| Crystal | Space group | Case | Functional | Computed band-gap energy [eV] |
|---|---|---|---|---|
| S<sub>8</sub>SnTi<sub>2</sub>Zr | P2/m | - | PBE0 | 1.61 |
| I<sub>2</sub>OS | P2<sub>1</sub>/c | at 1 GPa | r2SCAN+D3(BJ) | 1.49 |